First-principles data

Within r2SCAN-D4//ωB97X-D3(BJ), gaseous Zr(OiPr)⁺ (triplet, cation of: isopropoxozirconium) (remark: the singlet is spin-contaminated, so the true gap is probably about twice this) is found to have an electronic energy of the singlet relative to the triplet of 0.21 eV.

Within B2GP-PLYP-D3(BJ)//ωB97X-D3(BJ), gaseous Si(vinyl)⁻ (triplet, anion of: vinylsilicon) (remark: the singlet is spin-contaminated, so the true gap is probably about twice this) is found to have an electronic energy of the singlet relative to the triplet of 0.19 eV.

gaseous Rh(PF3)⁺ (triplet, cation of: (trifluorophosphine)rhodium) was studied in PBE0-D3(BJ)//ωB97X-D3(BJ) (remark: the singlet is spin-contaminated, so the true gap is probably about twice this), where its electronic energy of the singlet relative to the triplet equals 0.25 eV.

gaseous Ge2 (name: digermanium) was studied in ωB97M-V//ωB97X-D3(BJ) (remark: the singlet is spin-contaminated, so the true gap is probably about twice this), where its electronic energy of the singlet relative to the triplet equals 0.18 eV.

Within B2GP-PLYP-D3(BJ)//ωB97X-D3(BJ), gaseous RuH2Cl2 (name: dichlorodihydridoruthenium) (remark: the singlet is spin-contaminated, so the true gap is probably about twice this) is found to have an electronic energy of the singlet relative to the triplet of 0.34 eV.

gaseous Mo(CO)(PF3) (name: carbonyl(trifluorophosphine)molybdenum) was studied in ωB97M-V//ωB97X-D3(BJ) (remark: the singlet is spin-contaminated, so the true gap may differ much; a ground state's spin is unsure), where its electronic energy of the singlet relative to the triplet equals 0.09 eV.

Within r2SCAN-D4//ωB97X-D3(BJ), gaseous B(CF3)2⁻ (triplet, anion of: bis(trifluoromethyl)boron) (remark: a ground state's spin is unsure) is found to have an electronic energy of the singlet relative to the triplet of 0.16 eV.

Within r2SCAN-D4//ωB97X-D3(BJ), gaseous HO2⁺ (triplet, cation of: hydroperoxyl radical) (remark: the singlet is spin-contaminated, so the true gap may differ much) is found to have an electronic energy of the singlet relative to the triplet of 0.32 eV.

Within B2GP-PLYP-D3(BJ)//ωB97X-D3(BJ), gaseous WF4(NH2)⁻ (triplet, anion of: amidotetrafluorotungsten) (remark: the singlet is spin-contaminated, so the true gap is probably about twice this) is found to have an electronic energy of the singlet relative to the triplet of 0.29 eV.

Within B2GP-PLYP-D3(BJ)//ωB97X-D3(BJ), gaseous Mo(NtBu)F⁻ (triplet, anion of: (tert-butylimido)fluoromolybdenum) (remark: the singlet is spin-contaminated, so the true gap is probably about twice this; spin-contaminated) is found to have an electronic energy of the singlet relative to the triplet of 0.27 eV.

gaseous MoCl3(PMe3)⁺ (triplet, cation of: trichloro(trimethylphosphine)molybdenum) was studied in ωB97M-V//ωB97X-D3(BJ) (remark: the singlet is spin-contaminated, so the true gap is probably about twice this), where its electronic energy of the singlet relative to the triplet equals 0.35 eV.

Within PBE0-D3(BJ)//ωB97X-D3(BJ), gaseous W(O)H⁻ (triplet, anion of: hydridooxotungsten) (remark: the singlet is spin-contaminated, so the true gap is probably about twice this) is found to have an electronic energy of the singlet relative to the triplet of 0.24 eV.

Within ωB97M-V//ωB97X-D3(BJ), gaseous TaCl (name: tantalum monochloride) (remark: the singlet is spin-contaminated, so the true gap is probably about twice this; a ground state's spin is unsure) is found to have an electronic energy of the singlet relative to the triplet of 0.33 eV.

gaseous Rh(CO)(NH3)⁺ (triplet, cation of: ammine(carbonyl)rhodium) was studied in PBE0-D3(BJ)//ωB97X-D3(BJ) (remark: the singlet is spin-contaminated, so the true gap may differ much; a ground state's spin is unsure), where its electronic energy of the singlet relative to the triplet equals 0.17 eV.

gaseous Ru(EtCp)⁻ (triplet, anion of: (ethylcyclopentadienyl)ruthenium) was studied in B2GP-PLYP-D3(BJ)//ωB97X-D3(BJ) (remark: the singlet is spin-contaminated, so the true gap is probably about twice this; a ground state's spin is unsure), where its electronic energy of the singlet relative to the triplet equals 0.25 eV.

Within ωB97M-V//ωB97X-D3(BJ), gaseous RuO2F⁺ (triplet, cation of: fluorodioxoruthenium) (remark: the singlet is spin-contaminated, so the true gap may differ much; a ground state's spin is unsure) is found to have an electronic energy of the singlet relative to the triplet of 0.05 eV.

Within B2GP-PLYP-D3(BJ)//ωB97X-D3(BJ), gaseous TiCp(NH2) (name: amido(cyclopentadienyl)titanium) (remark: the singlet is spin-contaminated, so the true gap is probably about twice this) is found to have an electronic energy of the singlet relative to the triplet of 0.35 eV.

Within B2GP-PLYP-D3(BJ)//ωB97X-D3(BJ), gaseous ZrEt⁺ (triplet, rearranged, cation of: ethylzirconium) (remark: the singlet is spin-contaminated, so the true gap is probably about twice this) is found to have an electronic energy of the singlet relative to the triplet of 0.22 eV.

Within r2SCAN-D4//ωB97X-D3(BJ), gaseous Fe(CO)3(PH3) (name: tricarbonyl(phosphine)iron) (remark: a ground state's spin is unsure) is found to have an electronic energy of the singlet relative to the triplet of 0.29 eV.

Within PBE0-D3(BJ)//ωB97X-D3(BJ), gaseous Nb(NMe2)2⁺ (triplet, cation of: bis(dimethylamido)niobium) (remark: the singlet is spin-contaminated, so the true gap is probably about twice this) is found to have an electronic energy of the singlet relative to the triplet of 0.28 eV.

gaseous VOBr2⁻ (triplet, anion of: dibromooxovanadium) was studied in r2SCAN-D4//ωB97X-D3(BJ) (remark: the singlet is spin-contaminated, so the true gap is probably about twice this), where its electronic energy of the singlet relative to the triplet equals 0.21 eV.

gaseous NiCl2(NCMe) (name: (acetonitrile)dichloronickel) was studied in r2SCAN-D4//ωB97X-D3(BJ) (remark: the singlet is spin-contaminated, so the true gap is probably about twice this), where its electronic energy of the singlet relative to the triplet equals 0.48 eV.

gaseous Ru(CO)(PH3) (name: carbonyl(phosphine)ruthenium) was studied in r2SCAN-D4//ωB97X-D3(BJ) (remark: a ground state's spin is unsure), where its electronic energy of the singlet relative to the triplet equals -0.04 eV.

gaseous RhF2(NH2) (name: amidodifluororhodium) was studied in ωB97M-V//ωB97X-D3(BJ) (remark: a ground state's spin is unsure), where its electronic energy of the singlet relative to the triplet equals 0.14 eV.

gaseous TiI3⁻ (triplet, anion of: titanium triiodide) was studied in ωB97M-V//ωB97X-D3(BJ) (remark: the singlet is spin-contaminated, so the true gap is probably about twice this), where its electronic energy of the singlet relative to the triplet equals 0.36 eV.

Within ωB97M-V//ωB97X-D3(BJ), gaseous Hf(O)H⁺ (triplet, rearranged, cation of: hydridooxohafnium) is found to have an electronic energy of the singlet relative to the triplet of 0.15 eV.

Within ωB97M-V//ωB97X-D3(BJ), gaseous Si(nPr)⁻ (triplet, anion of: propylsilicon) (remark: the singlet is spin-contaminated, so the true gap is probably about twice this) is found to have an electronic energy of the singlet relative to the triplet of 0.24 eV.

gaseous OsMe3⁺ (triplet, cation of: trimethylosmium) was studied in PBE0-D3(BJ)//ωB97X-D3(BJ) (remark: the singlet is spin-contaminated, so the true gap is probably about twice this), where its electronic energy of the singlet relative to the triplet equals 0.32 eV.

gaseous Ti(OiPr)2 (name: diisopropoxotitanium) was studied in B2GP-PLYP-D3(BJ)//ωB97X-D3(BJ) (remark: the singlet is spin-contaminated, so the true gap is probably about twice this), where its electronic energy of the singlet relative to the triplet equals 0.39 eV.

Within PBE0-D3(BJ)//ωB97X-D3(BJ), gaseous MoCl2I⁺ (triplet, cation of: dichloroiodomolybdenum) (remark: the singlet is spin-contaminated, so the true gap is probably about twice this) is found to have an electronic energy of the singlet relative to the triplet of 0.29 eV.

Within r2SCAN-D4//ωB97X-D3(BJ), gaseous WHCl4⁻ (triplet, anion of: tetrachlorohydridotungsten) (remark: the singlet is spin-contaminated, so the true gap is probably about twice this) is found to have an electronic energy of the singlet relative to the triplet of 0.33 eV.

Within ωB97M-V//ωB97X-D3(BJ), gaseous Mo(iPrCp)2 (name: bis(isopropylcyclopentadienyl)molybdenum) (remark: the singlet is spin-contaminated, so the true gap is probably about twice this) is found to have an electronic energy of the singlet relative to the triplet of 0.23 eV.